Simulation summary

FeIr2Rh (#119) | HISS | D(E) averaged from about 0.2 eV below to about 0.2 eV above EF 0.395 states/eV per atom | degree of spin polarisation around EF 9.43 % | maximum site-projected spin moment 3.644 Bohr magnetons